DFT results

Formula, Space group, Case, Method, Electron affinity χ [eV]
Mg2 O3 Zn1(010) surface, "Immm, no. 71", film 8.5 angstroms in thickness, PBE0@PBE, 2.03